DFT results

With r²SCAN+rVV10, we obtain for AlHg2CsS4 (I222, no. 23) an energy separation between the two highest valence bands of 0.14 eV.
With r2SCAN, we obtain for InCdF5 (C2/c, no. 15) an energy separation between the two highest valence bands of 0.19 eV.
Calculations on Cs2NaN3H6 (P4_2/m, no. 84) with r2SCAN yield an energy separation between the two highest valence bands of 0.00 eV.
With r²SCAN+rVV10, we obtain for CsLiIn2Br8 (R32) an energy separation between the two highest valence bands of 0.00 eV.
Calculations on GaNaCl4 (P2_12_12_1, no. 19) with r²SCAN+rVV10 yield an energy separation between the two highest valence bands of 0.00 eV.
Calculations on HoAl3B4O12 (R32, no. 155) with r2SCAN yield an energy separation between the two highest valence bands of 0.01 eV.
Calculations on CuBi2AgO2Se2 (P-4m2, no. 115) with r2SCAN yield an energy separation between the two highest valence bands of 0.41 eV.
With r²SCAN+rVV10, we obtain for NdSe2 (P2_1/c, no. 14) an energy separation between the two highest valence bands of 0.00 eV.
With r2SCAN, we obtain for TaNa3S4 (Fdd2, no. 43) an energy separation between the two highest valence bands of 0.00 eV.
Calculations on PrH2Cl (R-3m, no. 166) with r²SCAN+rVV10 yield an energy separation between the two highest valence bands of 1.66 eV.
With r²SCAN+rVV10, we obtain for TiHg3O2F6 (R-3m, no. 166) an energy separation between the two highest valence bands of 1.05 eV.
With r²SCAN+rVV10, we obtain for Cd2Cs3Br5Cl2 (I4/mmm, no. 139) an energy separation between the two highest valence bands of 0.00 eV.
With r2SCAN, we obtain for AuCsSiH6 (P1, no. 1) an energy separation between the two highest valence bands of 0.08 eV.
Calculations on SnCa2I6 (P-31m, no. 162) with r²SCAN+rVV10 yield an energy separation between the two highest valence bands of 1.09 eV.
With r2SCAN, we obtain for CaSr2TeO6 (R-3, no. 148) an energy separation between the two highest valence bands of 0.08 eV.
With r2SCAN, we obtain for AcCuTh2N4 (Cmcm) an energy separation between the two highest valence bands of 0.03 eV.